DFT results

HSE06 on r2SCAN geometries gives an In atom (neighbours O at 2.05, 2.10, 2.13, 2.15 and 2.25 Å; nearest metal Ga at 3.04 Å; 4.07 Å from the defect) at an O vacancy (charge +1; the missing O was bonded to 1 In, 1 Ga and 1 Zn; nearest metals In at 1.9 Å, Zn at 2.1 Å, Ga at 2.3 Å, In at 3.0 Å and In at 3.4 Å) in InGaZnO₄ in the amorphous phase (remark: a learned potential made the glass; it may ionize in a larger cell; this form is never the stable one in HSE06) a spin-up minus spin-down s-electron count in the atomic PAW sphere of 0.003 electrons, a spin-up minus spin-down p occupancy of the atom's PAW sphere of 0.001 electrons and a d-projected spin population within the atomic PAW sphere of 0.000 electrons.